Calculated properties

Task: estimate the DFT-r2SCAN result for TiAl5 (Cmmm).
Answer: enthalpy of formation -0.21 eV/atom

Task: estimate the DFT-r2SCAN result for Ti2CBi (P6_3/mmc).
Answer: G 54 GPa and Young's modulus E 141 GPa